DFT results

According to r2SCAN-L, Ca$_3$HgO (No. 221) (in the unit cell of Ca$_3$ZnO) has a density of states within about 0.2 eV of the Fermi level of 0.578 states/eV per atom.
At the DFT (PBEsol) level, Ir$_4$Bi$_4$TeS$_3$ (No. 146) shows an onset of strong absorption (10 per μm) of 1.135 eV, a reflectance at 589 nm of 54.07 %, a refractive index at 589 nm of 4.597, an extinction coefficient at 589 nm of 2.951, a refractive index at 193 nm of 1.509 and an extinction coefficient at 193 nm of 2.445.
At the hybrid DFT (HSE06) level, SiBi$_4$Te$_7$ (No. 164) (at 2 GPa) shows a calculated band gap of 0.71 eV.
At the DFT (r2SCAN) level, GaAl$_4$AsSb$_4$ (No. 44) (at 4 GPa) shows a volume of 26.4 Å³ per atom.
At the DFT (PBEsol) level, Sc$_2$NaInSe$_4$ (No. 10) shows a volume of 23.5 Å³ per atom.
At the SevenNet-0 (machine-learned potential) level, TiAlCu$_3$ (No. 166) (R$\bar{3}$m ordering, 37% unlike pairs) shows a formation energy of -0.18 eV per atom.
Measurements on TiFe2Al (phase not stated) find a saturation moment per atom of 0.0275 μB (4.2 K). According to PBEsol+SOC, TiFe2Al (P4/mmm) has a magnetic moment of 0.13 μB per atom.
At the DFT (r2SCAN) level, Lu$_2$ZnNi$_2$ (No. 71) (-3% [100] uniaxial strain) shows a volume of 17.0 Å³ per atom.
According to DFT (r2SCAN), Pb3SnS4 (C2/c) (-1% uniaxial strain along [001]) has an energy relative to the unstrained cell of 0.561 meV/atom and a uniaxial stress, positive in tension of -0.657 GPa.
According to DFT (r2SCAN), SnCuLa$_{3}$Se$_{7}$ (P6$_{3}$) ((0001) in-plane biaxial strain of +2%) has a volume of 27.1 Å³ per atom.
According to GFN1-xTB (tight binding), PdNi$_7$Si$_8$ (No. 8) (under biaxial strain of +2% in the (010) plane) (remark: doubtful: it relaxed to a cell whose proportions differ from the given one's by over 8%) has a volume of 14.3 Å³ per atom.
According to MS1, ordered In$_{0.6}$Al$_{0.4}$N (No. 166) has a volume of 10.9 Å³ per atom.
According to DFT (PBEsol), Sc$_3$HfN$_4$ (No. 65) has a formation energy of -2.11 eV per atom.
At the DFT (r2SCAN) level, Cr$_2$C (No. 70) (under biaxial strain of -1.5% in the (001) plane) (remark: doubtful) shows an energy relative to the unstrained cell of 8.262 meV/atom.
At the MACE-MPA-0 (machine-learned potential) level, MnFeNi$_6$ (No. 123) (shear strain of +2.4% between the [110] and [001] directions) shows an energy relative to the unstrained cell of 2.646 meV/atom and a shear stress of 3.127 GPa.
Experiment gives Sr2FeNbO6 (cubic double perovskite, Fm-3m) a band gap of 2.06 eV. At the vdW-DF2 level, tetragonal double perovskite Sr$_2$FeNbO$_6$ (remark: not the ground state) shows a calculated band gap of 0.40 eV.